First-principles data

HSE06 ΔSCF run on amorphous SiO2 with an orthorhombic HfO2(100) overlayer, O atom (bonded to 1 Si at 1.60 Å and 1 Hf at 2.06 Å with an angle of 103°; 2.6 Å from the defect's centre; 0.9 Å into the amorphous SiO2 from the interface) at interstitial H (charge -1; 1.1 Å into the orthorhombic HfO2 from the interface) in a stack (remark: atoms' shifts narrowly missed their lab check; one small model of the interface) finished: EB(O 1s, with defect) − EB(O 1s, same atom without defect) = -0.27 eV
HSE06 ΔSCF on r2SCAN geometries run on amorphous InGaZnO_x (In/Ga/Zn molar ratio 1/3/6), hydroxyl's O at interstitial H (charge -1; with two electrons trapped on metals) (remark: a learned potential made the glass; without the cell's charged background, about 0.2 eV higher per unit of positive charge; some sites may ionize in a larger cell; some sites include a lasting rearrangement of the glass; most sites are probably less stable than at charge +1) finished: average O 1s binding energy shift of the 4 O atoms coordinated by 2 Zn, with respect to the O average in the defect-free film = 0.40 eV, average O 1s binding energy shift of the 4 O atoms coordinated by 3 Zn, with respect to the O average in the defect-free film = 0.86 eV
PBEsol ΔSCF on HSE06 geometries run on amorphous Al2O3 on β-Ga2O3(-201), O atom (bonded to 2 Al at 1.76 to 1.78 Å with an angle of 127°; 4.8 Å from the defect's centre; 1.0 Å into the amorphous Al2O3 from the interface) at an O vacancy (charge 0; 1.0 Å into the amorphous Al2O3 from the interface) in a stack (remark: atoms' shifts narrowly missed their lab check; one small model of the interface; the glass has partly ordered; includes this model's interface dipole) finished: ΔBE of the O 1s level relative to the mean β-Ga2O3 line without the defect = -0.16 eV, initial-state part of the O 1s shift (relative to the mean line inside the β-Ga2O3 without the defect) = -0.68 eV, final-state (screening) part of the O 1s shift (relative to the mean line inside the β-Ga2O3 without the defect) = 0.52 eV
HSE06 ΔSCF run on amorphous Al2O3 on amorphous InGaZnO4, O atom (bonded to 1 Ga at 1.89 Å and 2 In at 2.06 to 2.12 Å; 4.4 Å from the defect's centre; 4.4 Å into the amorphous InGaZnO4 from the interface) at C on O's site with added H (charge +5; 2.7 Å into the amorphous InGaZnO4 from the interface) in a stack (remark: atoms' shifts narrowly missed their lab check; one small model of the interface; includes a wider rearrangement of the stack; atoms move off their sites) finished: EB(O 1s, with defect) − EB(O 1s, same atom without defect) = 0.89 eV
HSE06 ΔSCF on r2SCAN+rVV10 geometries run on bare anatase TiO2(101), O atom (bonded to Ru, and to Ti of the surface; one of 2 alike) of intact adsorbed RuO4, coverage 0.86 per nm² (remark: not checked against measurements; less sure, as electrons probably drifted into a level that the hole pulls down) finished: O 1s core-level shift (CLS) from the line of O bound to Ru in gas-phase RuO4 = -1.13 eV
PBEsol ΔSCF on HSE06 geometries run on structural model 2 of SiO2 on (111)-oriented Si, O atom (bonded to 2 Si at 1.61 to 1.66 Å with an angle of 140°; 3.8 Å from the defect's centre; at the interface) at a Si dangling bond (backed by three Si, a centre of the Pb family) (charge 0; spin moment 1 μB; 1.6 Å into the Si from the interface) in a stack (remark: atoms' shifts narrowly missed their lab check; one small model of the interface; the mean of any spin-split line) finished: EB(O 1s, with defect) − EB(O 1s, same atom without defect) = -0.01 eV
r2SCAN ΔSCF run on non-crystalline Ga-Zn oxide of metal composition Ga:Zn = 5:1, O atom (neighbours Ga at 1.80 Å (which has 4 O), Ga at 1.84 Å (3 O); 2.34 Å from the defect) at an O vacancy (charge 0; the missing O was bonded to 3 Ga; nearest metals Ga at 1.2 Å, Ga at 1.7 Å, Ga at 2.6 Å, Ga at 3.1 Å and Ga at 3.1 Å) (remark: not checked against measurements; a learned potential made the glass; includes a lasting rearrangement of the glass) finished: O 1s chemical shift in binding energy, referenced to the average of all O sites in the defect-free film = -0.81 eV
r2SCAN ΔSCF on HSE06 geometries run on Al2O3 on SiO2 (both amorphous), O atom (bonded to 2 Si at 1.62 to 1.63 Å with an angle of 136°; 4.8 Å from the defect's centre; 2.6 Å into the amorphous SiO2 from the interface) at an O vacancy (charge 0; 4.8 Å into the amorphous SiO2 from the interface) in a stack (remark: atoms' shifts narrowly missed their lab check; one small model of the interface; includes this model's interface dipole) finished: core-level shift (CLS) of O 1s from its mean binding energy inside the pristine (defect-free) amorphous Al2O3 = 0.69 eV
r2SCAN ΔSCF on HSE06 geometries run on amorphous Hf0.5Zr0.5O2 on amorphous SiO2, O atom (bonded to 1 H at 0.97 Å and 3 Hf at 2.15 to 2.35 Å; bonded to the added H; 4.4 Å into the amorphous Hf0.5Zr0.5O2 from the interface) at interstitial H (charge +1; 4.6 Å into the amorphous Hf0.5Zr0.5O2 from the interface) in a stack (remark: atoms' shifts narrowly missed their lab check; one small model of the interface) finished: core-level shift (CLS) of O 1s from its mean binding energy inside the pristine (defect-free) amorphous Hf0.5Zr0.5O2 = 2.16 eV
HSE06 ΔSCF run on HfO2 on InGaZnO4 (both amorphous), O atom (bonded to 1 Ga at 1.85 Å and 2 In at 2.12 to 2.20 Å; 4.6 Å from the defect's centre; 4.6 Å into the amorphous InGaZnO4 from the interface) at an O vacancy (charge 0; 0.9 Å into the amorphous InGaZnO4 from the interface) in a stack (remark: atoms' shifts narrowly missed their lab check; one small model of the interface) finished: EB(O 1s, with defect) − EB(O 1s, same atom without defect) = 0.13 eV
r2SCAN ΔSCF on r2SCAN+rVV10 geometries run on hydroxylated hexagonal La2O3(0001), with 10.0 OH per nm², O atom (bonded to Mo, and to La of the surface) of intact adsorbed MoO2Cl2, coverage 0.83 per nm² (remark: its lab check passed, but had no case like this; one of several forms of this termination; the surface is metastable, as it has a lower form; partly dissociated, with a bond stretched by over 18%; the substrate's O line converged slowly; a bond of the surface opens; a little less sure, as it converged slowly) finished: O 1s core-level shift with respect to the substrate line = 2.09 eV, O 1s final-state shift vs. the substrate line = 0.04 eV
PBEsol ΔSCF on HSE06 geometries run on HfO2/Si(001) interface, O atom (bonded to 3 Hf at 2.03 to 2.16 Å; 4.6 Å from the defect's centre; 4.4 Å into the amorphous HfO2 from the interface) at a Si dangling bond (backed by three Si) with added O (charge -1; 0.1 Å into the amorphous HfO2 from the interface) in a stack (remark: atoms' shifts narrowly missed their lab check; one small model of the interface) finished: EB(O 1s, with defect) − EB(O 1s, same atom without defect) = -0.43 eV, contribution of initial-state effects to the oxygen 1s XPS shift compared with the same atom without the defect = -0.33 eV, final-state (screening) contribution to the O 1s binding energy shift relative to the same atom in the defect-free structure = -0.10 eV